Computed values

- Co16Ge7Ta6 in Fm-3m, no. 225: DFT-r2SCAN ρ_calc 11.61 g cm⁻³, decomposition energy ΔEd (compound minus competing phases) 94 meV/atom, atomisation energy per atom 5.40 eV per atom, density of states at the Fermi level 0.54 per eV per atom
- Ag2In2SSe3 in C2, no. 5, nickel incorporated on the indium sublattice: the study of a defect (r²SCAN+rVV10, against HSE06's band edges) defect formation energy (DFE) with EF at the center of the band gap, under defect-favoring growth conditions 1.04 eV
- (11-20) AlB2-type hafnium diboride surface in P6/mmm, no. 191: DFT-r2SCAN workfunction 4.4 eV [lab value: HfB2 (P6/mmm): work function 3.85 eV]
- CaNiSi in Pnma, no. 62: DFT-r2SCAN shear elastic modulus 40 GPa, Young's modulus 105 GPa
- FePd6Ta in P4/mmm, no. 123: DFT-r2SCAN ρ_calc 12.28 g cm⁻³, decomposition energy ΔEd (compound minus competing phases) -15 meV/atom, atomisation energy per atom 5.00 eV per atom, density of states at the Fermi level 0.35 per eV per atom
- L21 Co2GaMn: DFT-r2SCAN maximum atomic magnetic moment μ_max 2.95 μB, saturation magnetisation μ_0M_s 1.12 T, unsigned degree of spin polarisation at EF 20 %, energy by which FM order is favored over the best competing order 26.3 meV per magnetic atom [lab value: ordered moment 3 μB (L21, for Mn), saturation moment per atom 1.02 μB]
- pyrochlore holmium pyrogermanate: a search for hops corrected in HSE06 (with a learned potential, which alone relaxed some or all structures) HSE06 migration barrier of interstitial Cu along the lowest-energy path 2.089 eV
- BaZrN2 in P4/nmm: DFT-HSE06 (remark: with a line 87% as strong at 586 cm⁻¹) wavenumber of the strongest Raman band above 50 cm⁻¹ at the HSE06 level 727 cm⁻¹
- BeCd2O3 in Cmc21, no. 36, neutral missing oxygen atom: DFT-r2SCAN net moment change per monovacancy (ΔM_vac) 0.00 μB
- Sb2Sn2Te5 in P-3m1, no. 164: HSE06+D3 calculated direct gap Eg^dir 0.18 eV, calculated SOC-corrected band gap 0.19 eV, ρ_calc 6.84 g cm⁻³, decomposition energy ΔEd (compound minus competing phases) 3 meV/atom
- (0001) Al3ZnZr2 surface in R-3m, no. 166: DFT-r2SCAN γ_surf 1.9 J/m^2
- Ta2PtS7 in C2/m: r²SCAN+D4 ρ_calc 6.49 g cm⁻³, decomposition energy ΔEd (compound minus competing phases) 37 meV/atom, density of states at the Fermi level 0.06 per eV per atom